DFT results

* BaAu2SiSe4 [I222]: GGA-PBEsol B_0 33 GPa
* SnSi2 [I-4m2]: r²SCAN B_0 73 GPa